Computed values

Formula, Case, Functional, Result
first transition state in the aqueous cleavage of the Si-N bond of Si(NHSiH3)F2-NHSiH3 (a cluster model of silicon nitride) by two HF, "3 further explicit waters, etchant at 1 mol/L, its parts already together, associative path; at this point: Si-F forms and H transfer", ωB97M-V/SMD//B3LYP-D4, Si-N Wiberg bond order (bond to the leaving group) 0.81; intrinsic atomic orbital charge on the central Si 1.93 e; intrinsic atomic orbital charge on the leaving N -1.20 e; Si-F Wiberg bond order (forming bond) 0.13
first intermediate in the aqueous cleavage of the Si-N bond of Si(OSi(OH)3)(OH)2-NHSiH3 (a cluster model of nitride with silica on it) by OH⁻ with N(CH3)4⁺, "3 further explicit waters, etchant at 1 mol/L, its parts already together, associative path; at this point: adduct", ωB97M-V/SMD//B3LYP-D4, Si-N Wiberg bond order (bond to the leaving group) 0.68; intrinsic atomic orbital charge on the central Si 1.82 e; intrinsic atomic orbital charge on the leaving N -1.16 e
"intermediate, Si-N cleavage in Si(CH3)3-NHSiH3 by H2O with NH3 assistance (aq), cluster model of SiCN", "3 further explicit waters, etchant at 1 mol/L, associative path; at this point: adduct", ωB97M-V/SMD//B3LYP-D4, Si-N Wiberg bond order (bond to the leaving group) 0.51; intrinsic atomic orbital charge on the central Si 1.46 e; intrinsic atomic orbital charge on the leaving N -1.15 e; Si-O Wiberg bond order (new bond) 0.37
second intermediate in the aqueous cleavage of the Si-N bond of SiCl(OH)2-NHSiH3 (a cluster model of nitride with leftover Cl) by HF with H3PO4, "3 further explicit waters, etchant at 1 mol/L, its parts already together, associative path; at this point: adduct", ωB97M-V/SMD//B3LYP-D4, Si-N Wiberg bond order (bond to the leaving group) 0.55; intrinsic atomic orbital charge on the central Si 1.77 e; intrinsic atomic orbital charge on the leaving N -0.96 e
"transition state 2 of the aqueous Si(NH2)3-NH2 + H3PO4 reaction (Si-N cleavage, silicon nitride cluster model)", "2 further explicit waters, etchant at 1 mol/L, associative path; at this point: Si-N breaks", ωB97M-V/SMD//B3LYP-D4, Si-N Wiberg bond order (bond to the leaving group) 0.07; intrinsic atomic orbital charge on the central Si 1.83 e; intrinsic atomic orbital charge on the leaving N -0.86 e
fourth transition state in the aqueous cleavage of the Si-N bond of SiF2-NH in the ring SiF2NH(SiH2NH)3 (a cluster model of silicon nitride) by water (helped by H3PO4), "3 further explicit waters, etchant at 1 mol/L, associative path; at this point: H transfer", ωB97M-V/SMD//B3LYP-D4, Si-N Wiberg bond order (bond to the leaving group) 0.47; intrinsic atomic orbital charge on the central Si 1.84 e; intrinsic atomic orbital charge on the leaving N -0.94 e
the third intermediate in the aqueous cleavage of the Si-N bond of Si(SiH3)2(NH2)-NHSiH3 (a cluster model of silicon-rich nitride) by HF2⁻, "3 further explicit waters, etchant at 1 mol/L, associative path; at this point: adduct", ωB97M-V/SMD//B3LYP-D4, Si-N Wiberg bond order (bond to the leaving group) 0.43; intrinsic atomic orbital charge on the central Si 1.21 e; intrinsic atomic orbital charge on the leaving N -0.95 e
sixth transition state in the aqueous cleavage of the Si-N bond of Si(OSiH3)(NH2)2-NHSiH3 (a cluster model of silicon oxynitride) by H2F3⁻, "3 further explicit waters, etchant at 1 mol/L, associative path; at this point: Si-N breaks", ωB97M-V/SMD//B3LYP-D4, Si-N Wiberg bond order (bond to the leaving group) 0.07; intrinsic atomic orbital charge on the central Si 1.89 e; intrinsic atomic orbital charge on the leaving N -1.01 e
"TS1 for HF cleavage of the Si-N bond in SiF3-NHSiF3, a Si3N4 cluster model, in the presence of H3O⁺ in water", "3 further explicit waters, etchant at 1 mol/L, its parts already together, associative path; at this point: Si-F forms and H transfer", ωB97M-V/SMD//B3LYP-D4, Si-N Wiberg bond order (bond to the leaving group) 0.78; intrinsic atomic orbital charge on the central Si 2.08 e; intrinsic atomic orbital charge on the leaving N -1.23 e; Si-F Wiberg bond order (forming bond) 0.10